Computed values

formula & space group & theory & result \\
\hline
LaYAs & I4/mmm & r²SCAN+rVV10 & interband ε2 (3 eV) 10; interband ε2 (5 eV) 11 \\
LaMg4Zn8 & I4/mmm & r2SCAN & interband ε2 (3 eV) 11; interband ε2 (5 eV) 4.1 \\
La8MgGa2 & Immm & r2SCAN & interband ε2 (3 eV) 9.4; interband ε2 (5 eV) 4.4 \\
VNi$_4$Pd$_3$ & I4/mmm & r2SCAN & interband ε2 (0.5 eV) 132; interband ε2 (0.75 eV) 109; interband ε2 (1 eV) 82; interband ε2 (1.25 eV) 61; interband ε2 (1.5 eV) 46; interband ε2 (2 eV) 29 \\
skutterudite YOs$_4$P$_{12}$ & - & r2SCAN & interband ε2 (0.5 eV) 19; interband ε2 (0.75 eV) 9.7; interband ε2 (1 eV) 4.8; interband ε2 (1.25 eV) 4.5; interband ε2 (1.5 eV) 4.9; interband ε2 (2 eV) 14 \\
BaCu$_2$As$_2$ & I4/mmm & r2SCAN & interband ε2 (0.5 eV) 33; interband ε2 (0.75 eV) 39; interband ε2 (1 eV) 19; interband ε2 (1.25 eV) 8.0; interband ε2 (1.5 eV) 4.4; interband ε2 (2 eV) 3.2 \\
CaMgCu2 & Pnma & r2SCAN & interband ε2 (3 eV) 5.0; interband ε2 (5 eV) 2.7 \\
Nb$_{12}$PtAu$_3$ & Pmmm & r2SCAN & interband ε2 (0.5 eV) 127; interband ε2 (0.75 eV) 95; interband ε2 (1 eV) 62; interband ε2 (1.25 eV) 46; interband ε2 (1.5 eV) 43; interband ε2 (2 eV) 32 \\
YAg$_2$Au$_4$Al & R-3m & r2SCAN & interband ε2 (0.5 eV) 52; interband ε2 (0.75 eV) 55; interband ε2 (1 eV) 41; interband ε2 (1.25 eV) 46; interband ε2 (1.5 eV) 32; interband ε2 (2 eV) 19 \\
PdAgZn$_4$ & F-43m & r2SCAN & interband ε2 (0.5 eV) 33; interband ε2 (0.75 eV) 43; interband ε2 (1 eV) 36; interband ε2 (1.25 eV) 21; interband ε2 (1.5 eV) 14; interband ε2 (2 eV) 19 \\
VPd$_5$Pt$_6$ & Cmmm & r2SCAN & interband ε2 (0.5 eV) 153; interband ε2 (0.75 eV) 108; interband ε2 (1 eV) 92; interband ε2 (1.25 eV) 59; interband ε2 (1.5 eV) 45; interband ε2 (2 eV) 27 \\
LuNbB4 & P6/mmm & r2SCAN & interband ε2 (3 eV) 14; interband ε2 (5 eV) 8.8 \\